## SnFe<sub>4</sub>Ti<sub>2</sub>C (P4/mmm)
DFT (LDA) results
length of lattice vector a: 3.937 angstrom
c-axis lattice parameter: 5.735 angstrom
calculated density: 8.405 g/cm3
mean nearest-neighbour (NN) spacing: 2.394 angstrom
minimum distance from Fe to its nearest neighbors: 2.351 angstrom
maximum first-shell bond length around iron: 2.784 angstrom